When interstitial C paired with Ru substituting for Mo in cubic Mo (Im-3m) (supercell of 108 sites, d_pair = 1.92 Å, no host neighbors in common, CN(C–Mo) = 5) is calculated with r2SCAN (remark: not checked against measurements), the E_bind (> 0 attractive, < 0 repulsive) is 0.482 eV.